DFT results

According to transition-state theory on r²SCAN+rVV10, the reaction NH2* + iPrOH → OiPr* + NH3 (iPrOH = isopropanol) on amorphous Si3N4, surface groups: 4.3 NH2/nm² + 4.3 NH/nm² (10 Pa gas pressure, 1.16 nm² cell) (remark: this method missed its lab check on sticking probabilities; its edge-sharing tetrahedra may be unusually reactive; one patch of a glass that a learned potential made; the slab has a lower form; with estimated vibrations) has a base-10 logarithm of the Arrhenius A factor for reaction from the adsorbed precursor state in s⁻¹ at 250 °C of 11.7 and a log10 of the surface reaction rate constant relative to the adsorbed state, k in s⁻¹, T = 250 °C of -3.1.
At the transition-state theory on r²SCAN+rVV10 level, the reaction [C4H12NSi]* + Mo(CO)6 → [C4H12NSi]Mo(CO)5* + CO at a full inhibitor layer of bis(dimethylamino)dimethylsilane (bound by SiMe2(NMe2)2 + H* → SiC4H12N* + C2H7N; 1.8 per nm²) on a-Al2O3 with a surface OH coverage of 7.2 per nm² (10 Pa gas pressure, 1.11 nm² cell) (remark: not checked against measurements; an unconfirmed saddle; one patch of a glass that a learned potential made; the slab has a lower form; with estimated vibrations) shows a base-10 logarithm of the Arrhenius A factor for reaction from the adsorbed precursor state in s⁻¹ at 250 °C of 11.6 and a log10 of the surface reaction rate constant relative to the adsorbed state, k in s⁻¹, T = 250 °C of -6.4.